DFT-r2SCAN run on YPd6Au6 [Immm] finished: Y 4d projected DOS at the Fermi level (states/eV per Y atom) = 0.31, Pd 4d projected DOS at the Fermi level (states/eV per Pd atom) = 0.53, Au 5d projected DOS at the Fermi level (states/eV per Au atom) = 0.099
DFT-HSE06 run on BiK4Np3O12 [C2/m] finished: theoretical bandgap = 2.81 eV
DFT-r2SCAN run on CoNiZn2 [P4/mmm] finished: first-neighbor distance r(Co–Zn) = 2.48 Å, first-neighbor distance r(Ni–Zn) = 2.48 Å
DFT-r2SCAN run on IrMo2V5 [I4/mmm] finished: ΔHf = -0.33 eV/atom
DFT-r2SCAN run on FeLi3N2 [Ibam] finished: effective mass of holes in the c direction = 3.1 m_0, hole mass along the b-axis = 4.2 m_0, a-axis hole mass mh,a = 5.0 m_0
DFT-r2SCAN run on Sc3MgZn8 [P3m1] finished: average Bader volume per Sc atom = 12.4 Å^3, average Bader volume per Mg atom = 6.7 Å^3, average Bader volume per Zn atom = 19.1 Å^3
DFT-r2SCAN run on GdO2SeTb [P3m1] finished: first-neighbor distance r(Tb–O) = 2.28 Å, first-neighbor distance r(Gd–O) = 2.31 Å, first-neighbor distance r(Tb–Se) = 2.98 Å
r2SCAN+rVV10 run on AlB12H12 [P-1] finished: n-type DOS effective mass = 5.4 m_0, effective density of states in the conduction band at 300 K = 3.2e+20 per cm³, separation between the lowest conduction band and the next one of the same spin = 0.00 eV, hole eff. mass = 9.1 m_0, mh* (DOS) = 7.7 m_0, effective density of states for holes at T = 300 K = 5.3e+20 per cm³